InGaAlP3 (space group P3m1), (11-20) surface, 5.9 Å film / DFT (PBE) / ionization energy: 5.5 eV
2H-GaS, sheet, 4-layer stack / HSE06@PBE / ionization energy: 6.2 eV; vs lab value: GaS (P63/mmc): ionisation energy 6.5 eV
orthorhombic ordered Sn0.5Ge0.5(010) slab (space group Imm2, no. 44), hydrogen-terminated film, 7.2 Å thick / DFT (PBE) / ionization energy: 4.6 eV
orthorhombic YSc2N3(010) slab (space group Immm, no. 71), film 9.3 angstroms in thickness / DFT (PBE) / ionization energy: 3.3 eV
rhombohedral Si5CGe4(11-20) slab (space group R3m, no. 160), film 3.8 angstroms in thickness / r2SCAN meta-GGA / ionization energy: 5.2 eV
monoclinic ordered GeS0.2Te0.8(010) slab (space group Cm, no. 8), film 8.1 angstroms in thickness / DFT-LDA / ionization energy: 4.8 eV
tetragonal CsScF4(100) slab (space group I-4m2, no. 119), film 8.1 angstroms in thickness / DFT (PBE) / ionization energy: 8.0 eV
rutile MgF2 (space group P42/mnm), (001) surface, 4.6 Å film / DFT-LDA / ionization energy: 7.6 eV
InSbSe3, sheet / DFT-LDA / ionization energy: 5.6 eV
monoclinic Hf3SSe5 (space group Cm, no. 8), sheet, 3-layer stack / PBE+D3(BJ) / ionization energy: 5.5 eV
BeZnO2 (space group P3m1), (11-20) surface, 4.5 Å film / DFT-LDA / ionization energy: 6.6 eV
monoclinic Ga2O3(100) slab, film 6.0 angstroms in thickness / RPBE / ionization energy: 6.9 eV
SrCaPCl (space group P4/mmm), (110) surface, 15.2 Å film / HSE06 hybrid DFT / ionization energy: 3.7 eV
monoclinic PbSO3(010) slab (space group P21/m, no. 11), film 5.3 angstroms in thickness / DFT (PBEsol) / ionization energy: 6.2 eV
monoclinic SnPtS2Se2 (space group C2/m, no. 12), sheet, layer number N = 1 / DFT (PBE) / ionization energy: 5.4 eV
alpha-GeTe(11-20) slab (space group R3m, no. 160), film 8.4 angstroms in thickness / DFT-LDA / ionization energy: 5.1 eV
SnSiO4 (space group Cmmm), (010) surface, 12.9 Å film / DFT (PBE) / ionization energy: 7.2 eV
ZrSiO4 (space group F-43m), (110) surface, 8.8 Å film / DFT (PBE) / ionization energy: 5.8 eV
orthorhombic GeSi5(100) slab (space group Imm2, no. 44), hydrogen-terminated film, 3.9 Å thick / DFT (PBE) / ionization energy: 5.0 eV
α-cristobalite SiO2(100) slab, film 5.1 angstroms in thickness / LAK / ionization energy: 9.0 eV; vs lab value: SiO2 (amorphous): ionisation energy 9.4 eV
LiSbSe2, sulfur substitutional on selenium (6-fold site) in a sheet, 1 out of 16 / DFT (PBE) / ionization energy: 4.5 eV
trigonal Mg2ZnO3(10-10) slab (space group P-3m1, no. 164), film 10.4 angstroms in thickness / DFT (PBEsol) / ionization energy: 4.0 eV
vacancy-ordered double perovskite Cs2ZrI6(111) slab, film 13.3 angstroms in thickness / HSE06@PBE / ionization energy: 6.2 eV
YSc2InN4 (space group C2/m), (010) surface, 6.6 Å film / DFT (PBEsol) / ionization energy: 4.0 eV
monoclinic SnBeS2 (space group Cm, no. 8), sheet, 3-layer stack / DFT-LDA (remark: doubtful) / ionization energy: 6.2 eV
tetragonal Ca4ZnO5(110) slab (space group I4/m, no. 87), film 21.1 angstroms in thickness / DFT (PBE) / ionization energy: 3.6 eV
cubic PbF2(111) slab (space group Fm-3m, no. 225), film 10.4 angstroms in thickness / DFT-LDA / ionization energy: 7.1 eV
4H-SnS2, sheet, 2-layer stack / PBE+D3(BJ) / ionization energy: 6.7 eV; vs lab value: SnS2 (P-3m1): ionisation energy 6.44 eV (single crystal, 300 K, slight surface contamination, possible band bending, XPS)
monoclinic Sc2S3(010) slab (space group C2/m, no. 12), film 5.5 angstroms in thickness / DFT (PBEsol) / ionization energy: 5.3 eV
trigonal Al2GaAs3(11-20) slab (space group P3m1, no. 156), film 6.0 angstroms in thickness / SCAN / ionization energy: 5.5 eV
1T-SnSSe, sheet, 3-layer stack / HSE06@PBE (remark: doubtful) / ionization energy: 6.9 eV
monoclinic Te8S(100) slab (space group C2, no. 5), film 11.0 angstroms in thickness / HSE06@PBE (remark: doubtful: the k-points may have missed a band edge, or a crossing of bands) / ionization energy: 5.0 eV